Simulation summary

Calculations on the gas-phase reaction Ti(NiPr2)(OMe)3 → TiH(OMe)3 + iPrN=CMe2 with CCSD(T)//PBE0-D3(BJ) (remark: not checked against measurements) yield a molar enthalpy of reaction, Δ_rH_m, at 298 K of 172.1 kJ/mol.
Calculations on the gas-phase reaction Ta(NEtMe)5 + H2O → Ta(NEtMe)4(OH) + HNEtMe with r2SCAN-D4//PBE0-D3(BJ) (remark: not checked against measurements) yield a molar enthalpy of reaction, Δ_rH_m, at 298 K of -56.6 kJ/mol.
With r2SCAN-D4//PBE0-D3(BJ), we obtain for the gas-phase reaction CH2CHCHCH2 → CH2CHCHCH + H (remark: not checked against measurements) a 298 K enthalpy of reaction of 446.4 kJ/mol.
Calculations on the gas-phase reaction SiCl2F2 → SiClF2 + Cl with ωB97M(2)//PBE0-D3(BJ) yield a 298 K enthalpy of reaction of 480.6 kJ/mol.